rhombohedral In₃As₂ (R3̄m, no. 166) by r2SCAN -> average DOS within approximately ±0.2 eV of the Fermi level 0.290 states/eV per atom
tetragonal Y₂PdAg (P4/mmm, no. 123), biaxially strained by +1% in the (110) plane by LDA -> average DOS within approximately ±0.2 eV of the Fermi level 0.781 states/eV per atom, strain-induced change in total energy 1.685 meV atom⁻¹, average in-plane normal stress (+ tensile, − compressive) 1.292 GPa
orthorhombic WAu (Cmme, no. 67) by PBEsol -> average DOS within approximately ±0.2 eV of the Fermi level 0.584 states/eV per atom, Fermi velocity averaged over the Fermi surface 5.088 10⁵ m/s
tetragonal CaLa₂Cu (P4/mmm, no. 123) by PBEsol -> average DOS within approximately ±0.2 eV of the Fermi level 1.300 states/eV per atom, Voigt–Reuss–Hill shear modulus 14.76 GPa, polycrystalline Young's modulus (Hill) 38.21 GPa, C11 58.48 GPa, C12 25.73 GPa, C13 20.43 GPa
tetragonal TaTiPd₂ (P4mm, no. 99) by rev-vdW-DF2 -> average DOS within approximately ±0.2 eV of the Fermi level 0.478 states/eV per atom, Fermi velocity averaged over the Fermi surface 4.084 10⁵ m/s
MgZr2C (R-3m), on the lattice of MgTi2C by PBEsol+SOC -> average DOS within approximately ±0.2 eV of the Fermi level 0.359 states/eV per atom, Fermi velocity averaged over the Fermi surface 3.446 10⁵ m/s
Mg3Rh2Ni (Cmmm) by r2SCAN+rVV10 -> average DOS within approximately ±0.2 eV of the Fermi level 0.441 states/eV per atom
tetragonal CaAg₃Ge (P4mm, no. 99) by PBEsol -> average DOS within approximately ±0.2 eV of the Fermi level 0.456 states/eV per atom, Voigt–Reuss–Hill shear modulus 20.91 GPa, polycrystalline Young's modulus (Hill) 57.07 GPa, C11 82.70 GPa, C12 50.91 GPa, C13 73.63 GPa